Simulation summary

ZrNi4S4 in I-42m; MS1; ΔEf: -0.4 eV atom⁻¹
LiFeBr2I2 in C2; MACE-MPA-0 (machine-learned potential) (remark: doubtful: it relaxed to a cell whose proportions differ from the given one's by over 8%); ΔEf: -0.9 eV atom⁻¹
ordered Cd0.25Hg0.75S in P-43m; rSCAN (remark: doubtful: it includes the strain energy of another functional's geometry); ΔEf: -0.4 eV atom⁻¹
Pb3Zn5S8 in P3m1; PET-OMat-S (machine-learned potential); ΔEf: -0.6 eV atom⁻¹
GaAl4BAs6 in P3m1; HSE06 (remark: doubtful: it includes the strain energy of another functional's geometry); ΔEf: -0.4 eV atom⁻¹
HfSn4S8Se2 in P3m1; rev-vdW-DF2; ΔEf: -0.7 eV atom⁻¹
MnFe8Pd2Ni in Pmm2; HSE06 (remark: doubtful: the cell isn't fully relaxed); ΔEf: -0.1 eV atom⁻¹
Cd5Se4Te in I4/mmm; TPSS; ΔEf: -0.5 eV atom⁻¹
CoPtAg2Al4 in P4mm; vdW-DF-cx (remark: doubtful: it includes the strain energy of another functional's geometry); ΔEf: -0.4 eV atom⁻¹
ordered NbPtSe2.5Te1.5 in P3m1; OFR2 (remark: doubtful: it includes the strain energy of another functional's geometry); ΔEf: -0.5 eV atom⁻¹
FePdNi2N in P4/mmm; RPA@PBEsol (remark: doubtful: it includes the strain energy of another functional's geometry); ΔEf: -0.1 eV atom⁻¹
La10Ag8ZnCu in I4/mmm; SevenNet-0 (machine-learned potential); ΔEf: -0.3 eV atom⁻¹
HoMg2 in Fd-3m; MACE-MPA-0 (machine-learned potential); ΔEf: -0.1 eV atom⁻¹
W5TiNi2 in P-4m2; r2SCAN; ΔEf: 0.1 eV atom⁻¹
ordered Mg0.2Zn0.8Se0.4Te0.6 in R3m; PBEsol; ΔEf: -0.5 eV atom⁻¹
RbNbS3 in Amm2; PBEsol; ΔEf: -1.0 eV atom⁻¹